We ran DD-PBE0 on HSE06 geometries on a Ta interstitial defect (Ta$_{\mathrm{i}}$) in monoclinic hafnia [P2$_1$/c, No. 14] (charge +2, spin 1/2, about C1 symmetry, nucleus: Hf with 7 O at 2.11 to 2.24 Å and 1 Ta at 2.76 Å, 2.76 Å from the atom with the most spin) and found that its N↑ − N↓ in the atom's Voronoi cell is 0.176 electrons.
We ran DD-PBE0 on HSE06 geometries on Zr on Si's site in β-Si3N4 [P63/m] (charge -1, spin 1/2, about Cs symmetry, nucleus: Si with 4 N at 1.73 to 1.74 Å, 4.59 Å from the atom with the most spin) and found that its N↑ − N↓ in the atom's Voronoi cell is 0.015 electrons.
We ran PBEsol on HSE06 geometries on the Zn-Zn pair (ZnSi–ZnSi) in silicon (Si) (charge +1, spin 1/2, about C2h symmetry, nucleus: Si with 3 Si at 2.34 to 2.36 Å and 1 Zn at 2.37 Å, with the most spin, mean of 2 alike) (remark: probably depends on the cell's size; sensitive to the k-mesh) and found that its N↑ − N↓ in the atom's Voronoi cell is 0.076 electrons.
We ran DD-PBE0 on HSE06 geometries on a La dopant on a Hf site (LaHf) in monoclinic HZO (HfZrO$_4$) [Pc, No. 7] (polar orthorhombic phase, Hf and Zr in alternate (001) planes, charge 0, spin 1/2, about C1 symmetry, nucleus: Hf with 7 O at 2.02 to 2.23 Å, 2.2 Å from the atom with the most spin) (remark: a lower, rearranged state exists; the defect's images may have set the spin's place) and found that its N↑ − N↓ in the atom's Voronoi cell is -0.017 electrons.
We ran r²SCAN on HSE06 geometries on a P vacancy (VP) in indium(III) phosphide (InP) (charge +2, spin 1/2, about C3v symmetry, nucleus: P with 4 In at 2.55 to 2.56 Å, 6.27 Å from the atom with the most spin, mean of 6 alike) (remark: this charge is never the stable one) and found that its N↑ − N↓ in the atom's Voronoi cell is 0.004 electrons.
We ran hybrid DFT (HSE06) on a germanium–silicon divacancy (VGe–VSi) in zincblende SiGe [F$\bar{4}$3m, No. 216] (an ordered alloy, charge +1, spin 1/2, about Cs symmetry, nucleus: Si with 4 Ge at 2.40 Å, 11.74 Å from the atom with the most spin) and found that its N↑ − N↓ in the atom's Voronoi cell is 0.007 electrons, its spin-up minus spin-down s occupation in the atom's PAW sphere is 0.001 electrons and its integrated p spin density inside the atomic PAW sphere is 0.002 electrons.
We ran DD-PBE0 on HSE06 geometries on a Sn dopant on a Si site (SnSi) in orthorhombic disilicon dinitride oxide (Si$_2$N$_2$O) [Cmc2$_1$, No. 36] (charge -1, spin 1/2, about C1 symmetry, nucleus: Si with 1 O at 1.62 Å and 3 N at 1.72 to 1.75 Å, 3.02 Å from the atom with the most spin) (remark: this charge is never the stable one) and found that its N↑ − N↓ in the atom's Voronoi cell is 0.004 electrons.
When a Pb dopant on a Si site (PbSi) in alpha-quartz silicon dioxide [P3$_2$21, No. 154] (charge +1, spin 1/2, about C1 symmetry, nucleus: Si with 4 O at 1.58 to 1.70 Å, 1.7 Å from the atom with the most spin) is calculated with r²SCAN on HSE06 geometries (remark: HSE06, which gave the structure, may spread the hole too far), the N↑ − N↓ in the atom's Voronoi cell is -0.017 electrons.
We ran DD-PBE0 on HSE06 geometries on a Ge self-interstitial (Ge$_{\mathrm{i}}$) in germanium (Ge) (at the measured lattice, charge +1, spin 1/2, about Cs symmetry, nucleus: Ge with 4 Ge at 2.43 to 2.50 Å, 3.63 Å from the atom with the most spin) (remark: this charge is never the stable one) and found that its N↑ − N↓ in the atom's Voronoi cell is 0.062 electrons.
We ran hybrid DFT (HSE06) on the C-O pair (C$_{\mathrm{i}}$–O$_{\mathrm{i}}$) in 4H-silicon carbide (4H polytype, charge -1, spin 1/2, about Cs symmetry, nucleus: Si with 4 C at 1.82 to 1.93 Å and 1 O at 1.93 Å, 1.82 Å from the atom with the most spin) and found that its N↑ − N↓ in the atom's Voronoi cell is 0.024 electrons, its spin-up minus spin-down s occupation in the atom's PAW sphere is -0.003 electrons, its integrated p spin density inside the atomic PAW sphere is -0.006 electrons and its integrated d spin density inside the atomic PAW sphere is 0.014 electrons.
We ran hybrid DFT (HSE06) on an O dopant on an As site (OAs) in gallium(III) arsenide (GaAs) (charge 0, spin 1/2, about C3v symmetry, nucleus: As with 4 Ga at 2.45 to 2.46 Å, 10.08 Å from the atom with the most spin, mean of 3 alike) (remark: this charge is never the stable one) and found that its N↑ − N↓ in the atom's Voronoi cell is 0.002 electrons.
When an oxygen divacancy (VO–VO) in A-lanthana (charge +1, spin 1/2, on the O site with 6 La at a mean 2.73 Å and the O site with 4 La at a mean 2.39 Å, about Cs symmetry, nucleus: La with 6 O at 2.35 to 2.71 Å, with the most spin) is calculated with PBEsol on HSE06 geometries, the N↑ − N↓ in the atom's Voronoi cell is 0.148 electrons.